Calculated properties

| Compound | Space group | System | Method | Result |
|---|---|---|---|---|
| BiSbSe$_{3}$ | - | ultrathin sheet | PBEsol | electron affinity (EA) 5.19 eV |
| hexagonal NbMoPt$_{6}$ | No. 187 | - | r2SCAN | crystallographic density D$_{x}$ 18.23 g/cc; nearest-neighbor distance averaged over all atoms 2.731 angstrom; a-axis length 5.546 angstrom; length of lattice vector c 4.649 angstrom; average nearest-neighbor distance at the 12-coordinate Pt site 2.801 angstrom |
| monoclinic Ta$_{2}$O$_{4}$Se | No. 12 | under an applied pressure of 6 GPa | LDA | mean atomic volume 19.4 Å³ per atom |
| tetragonal ordered Hf$_{0.2}$Ti$_{0.8}$N | No. 87 | +3% uniaxial strain parallel to [001] | PBE | mean atomic volume 10.3 Å³ per atom |